At the AM05 level, Pt4Pd6LiAg in I4/mmm shows a density of states N(E) averaged over approximately EF ± 0.4 eV of 1.299 states/eV per atom.

At the r²SCAN level, Na2HgSiSSe3 in No. 8 shows a mass density of 4.492 g cm⁻³, a nearest-neighbor distance averaged over all atoms of 2.418 Å, a lattice parameter a of 7.758 Å, a unit cell dimension b of 8.094 Å, a unit-cell parameter c of 6.821 Å and a β angle of the conventional unit cell of 110.2 degrees.

At the MACE-MPA-0 (machine-learned potential) level, CaY2P (calcium yttrium phosphide) in No. 166 shows an atomic volume of 31.3 Å³ per atom.

At the r²SCAN+D3(BJ) level, InAl2Te3 (indium aluminum telluride) in No. 12 shows a hole conductivity effective mass (directional harmonic mean) of 0.473 m0 and a maximum zone-centre vibrational frequency of the computational cell of 422.7 cm-1.